monoclinic Cs4IrO4 (C2/m) by r2SCAN meta-GGA -> root mean square displacement (RMSD) of O along the crystallographic a axis at 298 K 0.172 Å, u_rms(O) along b at 298 K 0.115 Å, rms displacement of O along c at 298 K 0.165 Å
beta-calcium tetrahydroborate (P42/m) by r2SCAN meta-GGA -> total (electronic + ionic) dielectric constant 8.8